Simulation summary

GGA-PBE gives Na4Br3F in Pm-3m a formation energy per atom of -1.8 eV atom⁻¹.